Calculated properties

DFT-r2SCAN run on RhSi (space group P213), B20 structure, in tension along [110], other stresses relaxed finished: spacing of the Rh-Rh neighbours stretched most by the load at 0% strain in tension = 2.891 angstrom, spacing of the Rh-Rh neighbours stretched most by the load at 1% strain in tension = 2.914 angstrom, spacing of the Rh-Rh neighbours stretched most by the load at 2.5% strain in tension = 2.951 angstrom, spacing of the Rh-Rh neighbours stretched most by the load at 5% strain in tension = 3.017 angstrom, spacing of the Rh-Rh neighbours stretched most by the load at 7.5% strain in tension = 3.088 angstrom, spacing of the Rh-Rh neighbours stretched most by the load at 10% strain in tension = 3.166 angstrom
DFT-r2SCAN run on Rh (space group Fm-3m), in tension along [221], other stresses relaxed finished: spacing of the Rh-Rh neighbours stretched most by the load at 0% strain in tension = 2.687 angstrom, spacing of the Rh-Rh neighbours stretched most by the load at 1% strain in tension = 2.711 angstrom, spacing of the Rh-Rh neighbours stretched most by the load at 2.5% strain in tension = 2.749 angstrom, spacing of the Rh-Rh neighbours stretched most by the load at 5% strain in tension = 2.814 angstrom, spacing of the Rh-Rh neighbours stretched most by the load at 7.5% strain in tension = 2.884 angstrom